Simulation summary

Task: estimate the r2SCAN result for MgIrGa in #107.
Answer: quadrupole coupling size (Ga) 6.87 MHz and highest NQR line (Ga) 3.43 MHz

Q: What does r2SCAN give for NiPd<sub>2</sub>Ag in #123?
A: The quadrupole coupling size (Pd) is 5.01 MHz, the highest NQR line (Pd) is 1.50 MHz, the field gradient Vzz (Ag) is -0.85 ×10²¹ V/m² and the field gradient's asymmetry (Ag) is 0.00.

Q: What does r2SCAN give for Na<sub>2</sub>HfWO<sub>6</sub> in #148?
A: The quadrupole coupling size (O) is 1.08 MHz and the highest NQR line (O) is 0.317 MHz.

Q: What does r2SCAN give for PdGeBi in #12?
A: The quadrupole coupling size (Ge) is 9.71 MHz, the highest NQR line (Ge) is 1.52 MHz, the field gradient Vzz (Bi) is 18.4 ×10²¹ V/m², the field gradient's asymmetry (Bi) is 0.07, the quadrupole coupling size (Bi) is 188 MHz and the highest NQR line (Bi) is 31.3 MHz.

Q: What does r2SCAN give for ZnGaSn<sub>2</sub> in #160?
A: The quadrupole coupling size (Ga) is 3.65 MHz and the highest NQR line (Ga) is 1.82 MHz.

Q: What does r2SCAN give for La<sub>2</sub>CoIr<sub>3</sub>As<sub>4</sub> in #115?
A: The quadrupole coupling size (Co) is 33.9 MHz and the highest NQR line (Co) is 7.27 MHz.

Q: What does r2SCAN give for La2CoAu in R-3m?
A: The quadrupole coupling size (Co) is 10.4 MHz and the highest NQR line (Co) is 2.23 MHz.

Task: estimate the r2SCAN+rVV10 result for BaSr<sub>2</sub>AlO in #123.
Answer: quadrupole coupling size (Sr) 74.0 MHz, highest NQR line (Sr) 12.3 MHz, field gradient Vzz (Al) 1.31 ×10²¹ V/m², field gradient's asymmetry (Al) 0.93, quadrupole coupling size (Al) 4.65 MHz and highest NQR line (Al) 1.24 MHz

Q: What does r2SCAN+rVV10 give for CsRbSnTe<sub>3</sub> in #2?
A: The quadrupole coupling size (Rb) is 4.65 MHz, the highest NQR line (Rb) is 2.47 MHz, the field gradient Vzz (Sn) is 10.7 ×10²¹ V/m² and the field gradient's asymmetry (Sn) is 0.93.

Task: estimate the r2SCAN result for NbNiCu in #71.
Answer: quadrupole coupling size (Ni) 4.91 MHz, highest NQR line (Ni) 2.65 MHz, field gradient Vzz (Cu) 1.93 ×10²¹ V/m², field gradient's asymmetry (Cu) 0.60, quadrupole coupling size (Cu) 10.3 MHz and highest NQR line (Cu) 5.44 MHz

Task: estimate the r2SCAN result for Nb<sub>14</sub>MoIn in #123.
Answer: quadrupole coupling size (In) 2.31 MHz and highest NQR line (In) 0.384 MHz

Q: What does r2SCAN give for Bi6AsO12 in R-3?
A: The quadrupole coupling size (As) is 4.37 MHz and the highest NQR line (As) is 2.19 MHz.

Task: estimate the r2SCAN+rVV10 result for C<sub>14</sub>H<sub>30</sub>CuN<sub>8</sub>O<sub>2</sub>S<sub>2</sub> in #2.
Answer: quadrupole coupling size (O) 9.76 MHz, highest NQR line (O) 2.59 MHz, field gradient Vzz (S) 21.8 ×10²¹ V/m², field gradient's asymmetry (S) 0.12, quadrupole coupling size (S) 36.6 MHz and highest NQR line (S) 18.3 MHz

Q: What does r2SCAN give for HfAlSi in Cmcm?
A: The quadrupole coupling size (Al) is 4.66 MHz, the highest NQR line (Al) is 1.38 MHz, the field gradient Vzz (Si) is -1.69 ×10²¹ V/m² and the field gradient's asymmetry (Si) is 0.06.

Q: What does r2SCAN+rVV10 give for BaSbAs in #38?
A: The quadrupole coupling size (As) is 198 MHz and the highest NQR line (As) is 103 MHz.

Task: estimate the r2SCAN result for PdAu5Zn2 in Pbam.
Answer: quadrupole coupling size (Zn) 0.972 MHz and highest NQR line (Zn) 0.283 MHz

Task: estimate the r2SCAN result for LaNiCuGa<sub>5</sub> in #44.
Answer: quadrupole coupling size (Ni) 2.69 MHz, highest NQR line (Ni) 1.37 MHz, field gradient Vzz (Cu) 1.11 ×10²¹ V/m², field gradient's asymmetry (Cu) 0.38, quadrupole coupling size (Cu) 5.93 MHz and highest NQR line (Cu) 3.04 MHz

Q: What does r2SCAN+U give for SrCuIrO<sub>5</sub> in #15?
A: The quadrupole coupling size (Cu) is 87.1 MHz and the highest NQR line (Cu) is 43.6 MHz.

Task: estimate the r2SCAN+rVV10 result for SrMgBiI in #166.
Answer: quadrupole coupling size (Mg) 0.207 MHz, highest NQR line (Mg) 0.062 MHz, field gradient Vzz (Bi) 0.68 ×10²¹ V/m², field gradient's asymmetry (Bi) 0.00, quadrupole coupling size (Bi) 6.98 MHz and highest NQR line (Bi) 1.16 MHz

Q: What does r2SCAN give for Rb<sub>2</sub>CrAgH<sub>6</sub> in #164?
A: The quadrupole coupling size (Cr) is 0.369 MHz, the highest NQR line (Cr) is 0.185 MHz, the field gradient Vzz (Ag) is -13.3 ×10²¹ V/m², the field gradient's asymmetry (Ag) is 0.00, the field gradient Vzz (H) is 0.55 ×10²¹ V/m² and the field gradient's asymmetry (H) is 0.20.

Task: estimate the r2SCAN result for CaCuSn in P-6m2.
Answer: quadrupole coupling size (Cu) 42.7 MHz, highest NQR line (Cu) 21.4 MHz, field gradient Vzz (Sn) 22.3 ×10²¹ V/m² and field gradient's asymmetry (Sn) 0.00

Q: What does r2SCAN+U+rVV10 give for Fr<sub>3</sub>MoCl<sub>6</sub> in #163?
A: The quadrupole coupling size (Cl) is 20.8 MHz and the highest NQR line (Cl) is 10.4 MHz.

Q: What does r2SCAN+rVV10 give for KNa<sub>2</sub>LaBr<sub>6</sub> in #146?
A: The quadrupole coupling size (La) is 5.77 MHz and the highest NQR line (La) is 1.24 MHz.

Task: estimate the r2SCAN result for Fr2NaMnH6 in P-3m1.
Answer: quadrupole coupling size (H) 0.049 MHz and highest NQR line (H) 0.037 MHz